Computed values

HSE run on single silicon vacancy near the boundary between SiO2 and (001) Si0.75Ge0.25 epitaxially strained to Si, d_int = 7.8 Å in Si0.75Ge0.25 (interface #1), 1NN shell: 1 Ge, 3 Si (remark: one site in one model; one charge is only metastable; this method missed its lab check) finished: transition level above valence band of amorphous SiO2 (+1/0) = 3.56 eV, transition level below conduction band of amorphous SiO2 (+1/0) = 3.92 eV